r²SCAN+rVV10 predicts that NiCoSnS4 in #156 has an atomic volume of 20 Å^3/atom.